Computed values

r2SCAN+rVV10 run on PdAsSe4 (P2/m) finished: bare Drude plasma energy = 2.68 eV, minimum unscreened plasma energy over polarizations = 2.49 eV, lowest plasmon energy = 19.87 eV, solar absorptance at zero transmittance = 54 %, visible light transmission (VLT) through a 10 nm film = 24 %, hyperbolic bandwidth = 0.00 eV
r2SCAN+rVV10 run on AuTa2S6 (C2/m, #12) finished: bare Drude plasma energy = 2.10 eV, minimum unscreened plasma energy over polarizations = 0.54 eV, lowest plasmon energy = 21.45 eV, onset of interband transitions = 0.40 eV, solar absorptance at zero transmittance = 66 %, visible light transmission (VLT) through a 10 nm film = 50 %
r2SCAN+rVV10 run on SrLaPd2Sb2 (P-3m1, #164) finished: bare Drude plasma energy = 3.41 eV, minimum unscreened plasma energy over polarizations = 0.52 eV, lowest plasmon energy = 12.42 eV, solar absorptance at zero transmittance = 54 %, visible light transmission (VLT) through a 10 nm film = 38 %, hyperbolic bandwidth = 0.15 eV
r2SCAN+rVV10 run on Ba3Nb2S7 (I4/mmm, #139) finished: bare Drude plasma energy = 2.98 eV, minimum unscreened plasma energy over polarizations = 0.40 eV, lowest plasmon energy = 1.22 eV, extent of the optically clear region above the plasmon energy = 0.38 eV, solar absorptance at zero transmittance = 63 %, visible light transmission (VLT) through a 10 nm film = 61 %
r2SCAN meta-GGA run on Sr5Mg4Ag (P4/mmm, #123) finished: bare Drude plasma energy = 4.27 eV, minimum unscreened plasma energy over polarizations = 4.04 eV, lowest plasmon energy = 8.57 eV, localized surface plasmon resonance quality factor −ε1/ε2 at 633 nm = 0.17, solar absorptance at zero transmittance = 35 %, visible light transmission (VLT) through a 10 nm film = 36 %
r2SCAN meta-GGA run on Cu2TiAl (P63/mmc, #194) finished: bare Drude plasma energy = 3.25 eV, minimum unscreened plasma energy over polarizations = 3.04 eV, lowest plasmon energy = 14.12 eV, solar absorptance at zero transmittance = 48 %, visible light transmission (VLT) through a 10 nm film = 22 %, hyperbolic bandwidth = 0.00 eV
r2SCAN+rVV10 run on Ba6P2Br3Cl (C2/m) finished: bare Drude plasma energy = 2.92 eV, minimum unscreened plasma energy over polarizations = 2.86 eV, lowest plasmon energy = 1.41 eV, extent of the optically clear region above the plasmon energy = 0.63 eV, solar absorptance at zero transmittance = 69 %, visible light transmission (VLT) through a 10 nm film = 79 %
r2SCAN meta-GGA run on Sc3Ir4Al (Pmmm) finished: bare Drude plasma energy = 2.15 eV, minimum unscreened plasma energy over polarizations = 1.51 eV, lowest plasmon energy = 15.23 eV, localized surface plasmon resonance quality factor −ε1/ε2 at 633 nm = 0.22, solar absorptance at zero transmittance = 41 %, visible light transmission (VLT) through a 10 nm film = 31 %
r2SCAN meta-GGA run on MnCoRuGe (F-43m, #216) finished: bare Drude plasma energy = 3.67 eV, lowest plasmon energy = 19.84 eV, solar absorptance at zero transmittance = 48 %, visible light transmission (VLT) through a 10 nm film = 18 %, avg. Im ε_inter for λ from 800 to 2500 nm = 20
r2SCAN+rVV10 run on CaNi4Bi12 (Im-3, #204) finished: bare Drude plasma energy = 3.53 eV, lowest plasmon energy = 14.67 eV, localized surface plasmon resonance quality factor −ε1/ε2 at 633 nm = 0.32, solar absorptance at zero transmittance = 33 %, visible light transmission (VLT) through a 10 nm film = 19 %, avg. Im ε_inter for λ from 800 to 2500 nm = 55
r2SCAN+rVV10 run on La5PTe4 (I4/mmm, #139) finished: bare Drude plasma energy = 3.81 eV, minimum unscreened plasma energy over polarizations = 2.82 eV, lowest plasmon energy = 10.43 eV, solar absorptance at zero transmittance = 58 %, visible light transmission (VLT) through a 10 nm film = 69 %, hyperbolic bandwidth = 0.00 eV
r2SCAN meta-GGA run on SrAg2In2 (I4/mmm, #139) finished: bare Drude plasma energy = 6.22 eV, minimum unscreened plasma energy over polarizations = 5.10 eV, lowest plasmon energy = 10.00 eV, localized surface plasmon resonance quality factor −ε1/ε2 at 633 nm = 1.8, solar absorptance at zero transmittance = 26 %, visible light transmission (VLT) through a 10 nm film = 43 %
r2SCAN meta-GGA run on Pd5Pt4Si4 (I4/m, #87) finished: bare Drude plasma energy = 3.91 eV, minimum unscreened plasma energy over polarizations = 3.33 eV, lowest plasmon energy = 19.24 eV, localized surface plasmon resonance quality factor −ε1/ε2 at 633 nm = 0.16, solar absorptance at zero transmittance = 41 %, visible light transmission (VLT) through a 10 nm film = 25 %
r2SCAN meta-GGA run on Sc5MgRu4 (P4/mmm, #123) finished: bare Drude plasma energy = 5.21 eV, lowest plasmon energy = 11.38 eV, solar absorptance at zero transmittance = 42 %, visible light transmission (VLT) through a 10 nm film = 30 %, hyperbolic bandwidth = 0.00 eV, avg. Im ε_inter for λ from 800 to 2500 nm = 20
r2SCAN meta-GGA run on ScMoAl2 (Immm) finished: bare Drude plasma energy = 3.72 eV, minimum unscreened plasma energy over polarizations = 3.55 eV, lowest plasmon energy = 16.90 eV, solar absorptance at zero transmittance = 46 %, visible light transmission (VLT) through a 10 nm film = 17 %, hyperbolic bandwidth = 0.00 eV
r2SCAN meta-GGA run on MnRhZn2 (I4/mmm) finished: bare Drude plasma energy = 6.27 eV, minimum unscreened plasma energy over polarizations = 5.81 eV, lowest plasmon energy = 14.56 eV, solar absorptance at zero transmittance = 41 %, visible light transmission (VLT) through a 10 nm film = 20 %, hyperbolic bandwidth = 0.00 eV
r2SCAN meta-GGA run on Sc6HfIn (P4/mmm, #123) finished: bare Drude plasma energy = 2.19 eV, minimum unscreened plasma energy over polarizations = 1.96 eV, lowest plasmon energy = 13.52 eV, localized surface plasmon resonance quality factor −ε1/ε2 at 633 nm = 0.24, solar absorptance at zero transmittance = 41 %, visible light transmission (VLT) through a 10 nm film = 32 %
r2SCAN meta-GGA run on HfPd6Sn (P4/mmm, #123) finished: bare Drude plasma energy = 3.21 eV, minimum unscreened plasma energy over polarizations = 3.02 eV, solar absorptance at zero transmittance = 41 %, visible light transmission (VLT) through a 10 nm film = 14 %, hyperbolic bandwidth = 0.00 eV, avg. Im ε_inter for λ from 800 to 2500 nm = 30
r2SCAN meta-GGA run on Ir4Zn5 (I4/mmm, #139) finished: bare Drude plasma energy = 5.18 eV, minimum unscreened plasma energy over polarizations = 5.02 eV, lowest plasmon energy = 15.47 eV, solar absorptance at zero transmittance = 41 %, visible light transmission (VLT) through a 10 nm film = 21 %, hyperbolic bandwidth = 0.00 eV
r2SCAN meta-GGA run on Mg8RhGa2 (C2/m, #12) finished: bare Drude plasma energy = 5.07 eV, minimum unscreened plasma energy over polarizations = 4.75 eV, lowest plasmon energy = 12.46 eV, localized surface plasmon resonance quality factor −ε1/ε2 at 633 nm = 0.44, solar absorptance at zero transmittance = 31 %, visible light transmission (VLT) through a 10 nm film = 16 %
r2SCAN meta-GGA run on Ti5ZnBi3 (P63/mcm, #193) finished: bare Drude plasma energy = 2.27 eV, lowest plasmon energy = 17.05 eV, solar absorptance at zero transmittance = 47 %, visible light transmission (VLT) through a 10 nm film = 29 %, hyperbolic bandwidth = 0.00 eV, avg. Im ε_inter for λ from 800 to 2500 nm = 38
r2SCAN meta-GGA run on La3Ir4Si4 (Immm, #71) finished: bare Drude plasma energy = 2.94 eV, minimum unscreened plasma energy over polarizations = 1.96 eV, lowest plasmon energy = 15.32 eV, solar absorptance at zero transmittance = 47 %, visible light transmission (VLT) through a 10 nm film = 31 %, hyperbolic bandwidth = 0.00 eV
r2SCAN meta-GGA run on Ba2Sr2PdAu2 (C2/m) finished: bare Drude plasma energy = 2.56 eV, minimum unscreened plasma energy over polarizations = 2.27 eV, lowest plasmon energy = 7.94 eV, localized surface plasmon resonance quality factor −ε1/ε2 at 633 nm = 0.42, solar absorptance at zero transmittance = 47 %, visible light transmission (VLT) through a 10 nm film = 52 %
r2SCAN meta-GGA run on Sc2Ni2Ga3 (C2/m, #12) finished: bare Drude plasma energy = 4.04 eV, minimum unscreened plasma energy over polarizations = 2.81 eV, lowest plasmon energy = 14.78 eV, solar absorptance at zero transmittance = 42 %, visible light transmission (VLT) through a 10 nm film = 28 %, hyperbolic bandwidth = 0.00 eV